Computed values

compound & symmetry & system & method & calculated direct band gap [eV] \\
\hline
MgZn2S2Te & Imm2 & (100) surface, 4.0 Å film & HISS & 3.341 \\